Sr on Hf's site next to a vacancy of O in HfO2 in Pca21 (charge +1, spin 1/2, on the O site with 3 Hf at a mean 2.10 Å, about C1 symmetry, nucleus: O with 3 Hf at 2.07 to 2.81 Å, 1 O at 2.19 Å and 1 Sr at 2.67 Å, with the most spin) was studied in DD-PBE0 on HSE06 geometries (remark: this charge is never the stable one; the electron may be partly the host's own), where its isotropic part of the ¹⁷O hyperfine tensor equals -48.8 MHz, its axial component of the ¹⁷O hyperfine tensor, (A∥ − A_iso)/2 equals -80.5 MHz, its e²qQ/h for ¹⁷O equals -8.68 MHz and its site spin magnetisation (Voronoi-cell integration) equals 0.508 electrons.
the first-order saddle point on the gas-phase protolysis pathway from WO2Cl2 + H2O2 to WO2(OOH)Cl + HCl (reaction path with spin multiplicity 1) was studied in ωB97X-D3(BJ), where its abs(ν_imag) equals 708 1/cm and its q_Hirshfeld (first reactant fragment) equals -0.14 e.
A nearest-neighbor Ca_{Al}–Mg_{Al} pair in wurtzite aluminium nitride (charge -1, spin 1/2, about Cs symmetry, nucleus: Al with 4 N at 1.86 to 1.89 Å, 1.86 Å from the atom with the most spin, mean of 2 alike) was studied in DD-PBE0 on HSE06 geometries, where its ²⁷Al quadrupolar coupling constant equals -4.12 MHz and its site spin magnetisation (Voronoi-cell integration) equals -0.002 electrons.
S_{i} in orthorhombic titanium disilicide in Cmcm, No. 63 (minimum-energy configuration, S uptake from S2 gas) was studied in r²SCAN+rVV10 on rescaled r²SCAN geometries (remark: not checked against measurements), where its dissolution energy neglecting zero-point vibrations equals 4.16 eV and its heat of solution with the ZPE correction calculated in r2SCAN equals 4.22 eV.
Within BEEF-vdW on rev-vdW-DF2 geometries, an ordered monolayer of the aminosilane C8H21NSi (O-H* + R-SiMe2(NMe2) → O-SiMe2R* + HNMe2, R = butyl) on hydroxylated wurtzite ZnO(0001), with 5.6 bridging OH per nm² (remark: this kind of calculation missed its lab check; the polar slab has an unscreened field) is found to have a grafting density σ with the lower energy per molecule (tested at 2.22 and 2.77) of 2.77 molecules/nm².
A nearest-neighbor Hf_{Ga}–Li_{Ga} pair in beta-gallium sesquioxide in C2/m, No. 12 (charge +1, spin 1, on the Ga site with 4 O at a mean 1.84 Å and the Ga site with 6 O at a mean 2.00 Å, about C1 symmetry, nucleus: Hf with 6 O at 2.02 to 2.15 Å, part of the defect, 4.85 Å from the atom with the most spin) was studied in DD-PBE0 on HSE06 geometries, where its site spin magnetisation (Voronoi-cell integration) equals 0.000 electrons.
Within harmonic transition-state theory on RPBE//rev-vdW-DF2, the reaction Hf(N(CH3)2)2(NH2)(Cp)* + H* → Hf(N(CH3)2)(NH2)(Cp)* + HN(CH3)2* on Hf/N-terminated HfN(100) (remark: a much lower path may exist) is found to have a 200 °C forward rate constant per site at unit coverages, log10(k/s⁻¹) of -8.0, a 300 °C forward rate constant per site at unit coverages, log10(k/s⁻¹) of -4.2, a 400 °C forward rate constant per site at unit coverages, log10(k/s⁻¹) of -1.5 and a 300 °C reverse rate constant per site at unit coverages, log10(k/s⁻¹) of -5.3.
atomic N adsorbed on Si-terminated CoSi2(111) precovered with 9.9 N per nm² (1.12 nm² cell) was studied in rev-vdW-DF2 (remark: this method missed its lab check on clean surfaces; the surface itself rearranges; the layer rearranges into a higher form than its reference, and a lower one may exist; may include a further rebuilding of the surface), where its energy of formation from NH3(g) and H2(g) equals 0.20 eV and its adsorption energy difference from the bare surface (positive if weaker) equals -1.04 eV.
Within r2SCAN, B on Ga's site next to interstitial Be in wurtzite GaN in P63mc (charge 0, C1 but nearly Cs symmetry, local vibrational mode: the 10th highest of 13, in a phonon gap) (remark: its lab check passed, but had no case like this) is found to have a harmonic frequency of 457 1/cm and an ω_harm (defect B: ¹¹B → ¹⁰B) of 460 1/cm.
Within r²SCAN+rVV10, a short-circuited NbN(111)/Al0.86Sc0.14N(0001)/NbN(111) capacitor with a wurtzite film and Nb-terminated electrodes (8 cation planes in the film, cation-ordered with zigzag chains of the minority species, lattice mismatch taken up by straining the rock-salt NbN, sharp-interface monodomain model) (remark: the same calculation in HSE06 missed its lab check) is found to have a Φ_n (P pointing away from the interface) of 1.07 eV, an electron Schottky barrier height with polarization pointing toward the interface of 2.11 eV, a hole barrier Φ_h at the interface with negative bound polarization charge of 2.89 eV and a depth of the valence-band maximum below the electrode Fermi level (P toward the interface) of 1.85 eV.
bare m-ZrO2(-111) with adsorbed MoOCl4 (not dissociated, surface concentration 0.75E14 cm-2) was studied in RPA+rSE@PBEsol//r²SCAN+rVV10 (remark: not checked against measurements; partly dissociated, with a bond stretched by over 18%), where its ΔE_ads (negative means binding) equals -3.05 eV.
H2O2(aq) oxidation of the Si–C bond of the SiC or SiCO cluster model Si(OH)2F–CH2SiH3 (with 3 extra water molecules treated explicitly, 1 mol L⁻¹ etchant, oxidation via a multistep mechanism) was studied in r²SCAN-D4/SMD//B3LYP-D4 (remark: this method missed its lab check; in ωB97M-V/SMD it lies below a neighboring minimum, so is no barrier from that side), where its Gibbs free energy difference ΔG at 25 °C of transition state 1 (Si-O formation accompanied by H transfer) with respect to the sum of the isolated reactants equals 46.0 kJ/mol.
Within RPBE, H diffusion along the coincidence interface of Rh(111) with bcc Ta(110) (matched at 6:5 surface cells, rotated by 19.5°, Ta strained by -0.4% and -2.4%) (remark: the same calculation in r2SCAN missed its lab check; an idealized interface; metastable, as the host can rebuild around the defect; the defect probably lies lower away from the interface) is found to have a ΔE_seg (reference: most stable solute site in bulk Rh, negative = segregation favored) of -0.11 eV.
A Ga atom (with a share of the trapped electrons; neighbours O at 1.85, 1.86 and 1.95 Å; nearest metal Zn at 2.45 Å; 1.65 Å from the defect) at an O vacancy (charge 0; the missing O was bonded to 1 Ga and 2 Zn; nearest metals Zn at 1.6 Å, Zn at 1.6 Å, Ga at 1.6 Å, Zn at 3.2 Å and Zn at 3.4 Å) in a-Ga-Zn-O (cation ratio Ga:Zn = 1:5) was studied in r2SCAN (remark: such values missed their lab check; a learned potential made the glass), where its gallium-71 quadrupolar coupling C_Q equals 17.8 MHz and its η (EFG) equals 0.64.
Al(C2H5)3 adsorbed on Al-terminated γ-TiAl(110) precovered with 8.8 Cl per nm² (A = 1.37 nm²) was studied in rev-vdW-DF2 (remark: this method missed its lab check on clean surfaces; the surface itself rearranges; the layer rearranges into a lower form than its reference; an adsorbed state may be short-lived; the search may have missed a lower arrangement of the layer; may include a further rebuilding of the surface; the layer is metastable), where its binding energy to the surface (negative if bound) equals -0.66 eV.
the reaction TiCp(NH)Cl3* + H* → TiCp(NH)Cl2* + HCl* on N/Ti-terminated TiN(100) was studied in rev-vdW-DF2 (remark: a reactant or product has no intact minimum), where its TS Ti···Cl distance (bond cleavage) equals 3.33 Å, its Cl-H separation at the saddle point for the nascent bond equals 1.42 Å, its absolute value of the transition-state imaginary frequency, frozen slab equals 130 1/cm, its total net Bader charge of the adsorbed species in the TS geometry equals -0.90 e and its ZPVE correction to the forward barrier height equals 0.00 eV.
An O atom (neighbours Ga at 1.89 Å (which has 5 O), In at 2.06 Å (5 O), In at 2.20 Å (5 O); 2.24 Å from the defect) at an O vacancy holding one H (charge -1; as H on metal; the missing O was bonded to 2 In and 1 Ga; nearest metals Ga at 1.9 Å, In at 2.3 Å, In at 2.3 Å, In at 3.3 Å and In at 3.5 Å) in a-InGaZnO (In:Ga:Zn = 3:2:1) was studied in r2SCAN (remark: not checked against measurements; a learned potential made the glass; it may ionize in a larger cell; metals trap two of the electrons, and in HSE06 such forms are almost never as stable as charge +1; without the cell's charged background, about 0.2 eV higher per unit of positive charge; with the core hole its sign may differ), where its initial-state ΔBE(O 1s) vs. the O mean in the defect-free film equals -0.22 eV and its initial-state O 1s core-level binding energy shift relative to the same atom in the defect-free structure equals -0.85 eV.
zinc blende GaN with Li on 8.33% of the cation sites and Zr on 16.7% of the cation sites (stress-free, one quasi-random Ga36Zr8Li4N48 cell) was studied in LDA (remark: not checked against measurements), where its lattice parameter a equals 4.542 Å.
A suspended (0001)-oriented film, 1.76 nm in thickness, of hexagonal niobium disilicide in P6222, No. 180 (conduction along [11-20] at 300 K, 8 atomic planes thick) was studied in PBEsol on rescaled r²SCAN geometries (remark: not checked against measurements), where its conductance per unit width in the ballistic limit equals 9.66 G₀/nm, its ballistic conductance per unit cross-sectional area equals 0.428 ×10¹⁵ S/m², its ballistic conductance per unit area normalised by its bulk value equals 1.19 and its relative conductivity σ/σ_bulk (constant-τ approximation, same τ for both) equals 0.861.
Within HSE06 on r²SCAN geometries, an O atom (bonded to 1 In and 3 Zn; 3.10 Å from the defect) at interstitial H (charge +1; as a hydroxyl; nearest metals Zn at 2.5 Å, Zn at 2.5 Å, In at 2.6 Å, Zn at 2.9 Å and Zn at 2.9 Å) in amorphous In-Zn oxide (In:Zn = 1:1) (remark: such values missed their lab check; a learned potential made the glass) is found to have a ¹⁷O C_Q of 3.31 MHz.
A nearest-neighbor C_{Al}–Ca_{Al} pair in α-aluminum(III) oxide (charge -3, C1 symmetry, atom: the defect's C, with 2 O, 1 Al and 1 Ca as neighbours) was studied in r2SCAN, where its largest eigenvalue of the on-site force-constant matrix (all other atoms held fixed) equals 33.9 eV/Å², its middle eigenvalue of the on-site force-constant matrix with all other atoms held fixed equals 21.8 eV/Å² and its on-site IFC (softest axis, other atoms fixed) equals 15.2 eV/Å².
polar orthorhombic (Pca21) HfO2 with Ba on 6.25% of the cation sites and compensating vacancies on 3.12% of the O sites ((111) film at -2% biaxial strain, one quasi-random Hf30Ba2O62 cell) was studied in r²SCAN+rVV10 (remark: not checked against measurements), where its ⟨ε^S⟩, static relative permittivity equals 20.8, its static dielectric constant perpendicular to the film plane at constant strain equals 23.3, its ⟨ε_∞⟩ equals 4.71, its static relative permittivity ε_r along the long axis a at constant strain equals 18.9, its ε_b at fixed strain (static) equals 20.2 and its static relative permittivity ε_r along the polar c-axis at constant strain equals 23.3.
The band of the symmetric W-F stretch of F bonded to Ru and W (one mode per cell) at the reacting site after the step WF5* → WF4* + F* (earlier: WF6 dissociates at its bond to F) on bare (0001)-oriented Ru (simulation cell of 1.0 nm²) was studied in rev-vdW-DF2 (remark: not checked against measurements; the product may have lower forms), where its infrared intensity per cell for polarization perpendicular to the surface equals 1.4 km/mol.
Within HSE06 ΔSCF on r²SCAN geometries, a Ga atom (with a share of the trapped electrons; neighbours O at 1.91, 1.93 and 1.98 Å; nearest metal Zn at 2.46 Å; 1.99 Å from the defect) at an O vacancy holding one H (charge -1; as H on metal; the missing O was bonded to 1 In, 2 Ga and 1 Zn; nearest metals Zn at 1.6 Å, Ga at 2.0 Å, Ga at 2.1 Å, In at 2.5 Å and Ga at 2.9 Å) in a-InGaZnO (In:Ga:Zn = 2:3:1) (remark: not checked against measurements; a learned potential made the glass; it may ionize in a larger cell; metals trap two of the electrons, and in HSE06 such forms are almost never as stable as charge +1; without the cell's charged background, about 0.2 eV higher per unit of positive charge) is found to have a ΔE_B(Ga 2p) with respect to the pristine-film Ga average of -0.89 eV.
Within optB88-vdW//rev-vdW-DF2, the reaction Al(CH3)2Cl* → Al(CH3)Cl* + CH3* on Al-terminated RuAl(100) whose surface already holds 6.5 CH3 per nm² (A = 1.07 nm²) (remark: the same calculation in rev-vdW-DF2 missed its lab check on clean surfaces' barriers; the saddle has no imaginary mode on a rigid slab; the layer rearranges into a higher form than its reference, and a lower one may exist; it binds differently on the clean surface) is found to have a ΔΔE_TS (covered − clean, each vs. gas phase) of 1.85 eV.
Within r²SCAN+rVV10, a surface Pt atom (bonded to H and 9 Pt, and to As of the adsorbate; 0.1 Å above the adsorbate-free surface's top heavy atom) beside reacted AsH3 (split into As (on Pt) and 3 × H (on Pt)) on bare Pt(111) (coverage 0.94 per nm²) (remark: other products may be lower) is found to have a bonded Pt–H distance of 1.90 Å, a shortest Pt-Pt bond distance of 2.80 Å, a d_max(Pt–Pt) of 2.87 Å and a distance from surface Pt to the bonded As atom of the adsorbate of 2.40 Å.
HF attack on an AlCl2(H2O)-PH2 cluster representing AlP with Al–P bond rupture in aqueous medium (explicit solvation by 3 further H2O, 1 mol dm⁻³ etchant, mechanism in which the metal first coordinates the new ligand) was studied in LC-ωPBE-D3(BJ)/SMD//B3LYP-D4 (remark: this method missed its lab check; in ωB97M-V/SMD it lies below a neighboring minimum, so is no barrier from that side; includes the metal's uptake of water; the metal may hold too few waters), where its relative Gibbs energy of TS3 (Al-P scission, 25 °C, separated reactants = 0) equals -97.2 kJ/mol.
A suspended (101)-oriented film, 1.88 nm in thickness, of tetragonal Al3Hf in I4/mmm, No. 139 (D0₂₂ phase, N = 21 layers, Al-terminated both sides, cut at 0.90 Å above the next Al layer, 300 K, j ∥ [010]) was studied in RPBE on rescaled r²SCAN geometries (remark: not checked against measurements; partly reconstructed from the ideal cut), where its conductance per unit width in the ballistic limit equals 9.70 G₀/nm, its ballistic conductance per unit cross-sectional area equals 0.394 ×10¹⁵ S/m², its ballistic conductance per unit area normalised by its bulk value equals 0.773 and its relative conductivity σ/σ_bulk (constant-τ approximation, same τ for both) equals 0.640.
Within ωB97X-D3(BJ), the gas-phase protolysis GeH4 + CH3C(O)OH → GeH3OC(CH3)(O) + H2 is found to have a ΔS‡(298 K, 1 bar) relative to separated reactants on the singlet surface of -136.7 J/(mol K) and a ZPE correction to the singlet barrier height measured from the isolated reactants of -5.7 kJ/mol.
Nb in place of one Mo atom 1.1 Å below the Si-terminated tetragonal MoSi2(112) surface was studied in r²SCAN+rVV10 on rescaled rev-vdW-DF2 geometries (remark: the same calculation in rev-vdW-DF2 missed its lab check on pure metals), where its Nb_Mo defect formation energy with chemical potentials from solid Nb and solid Mo equals 0.02 eV and its segregation energy relative to the equivalent site 5.0 Å below the surface (negative if this site is favored) equals -0.29 eV.
Within PBE0-D3(BJ) on r²SCAN+rVV10 geometries, the reaction La-O + HCl → La-Cl + H-O of one molecule with one La-O bond in LaAlO3 (amorphous) (one 2.6 Å bond taken as a low-product site, its attacked La bound to 7 O and its leaving O bound to 4 La at 97°, 113° and 126° to the bond) (remark: the same calculation in r2SCAN+rVV10 missed its lab check on reaction energies; a learned potential made the glass; other bonds change too; the search is unsure in glasses with a metal; the molecule falls apart with no barrier) is found to have a reaction energy ΔE referenced to the isolated molecule and the bare glass, negative if favorable of -1.75 eV.
Within rev-vdW-DF2//r²SCAN+rVV10, the etch step (*Ge)(*Si)(*SiF)GeF + F2(g) → (*Ge)(*Si)GeF2 + *SiF2 (F2 breaking the Ge-Si dimer bond) on Si0.5Ge0.5(100)-(2×1), with one F on each dimer atom (at the Ge that starts bonded to F at 1.75, Si at 2.40, Si at 2.47 and Ge at 2.44 Å, whose 2.47 Å bond breaks, 1.22 nm² cell) (remark: not checked against measurements; one random arrangement of the alloy) is found to have an E(product) − E(separated reactants) of -7.26 eV.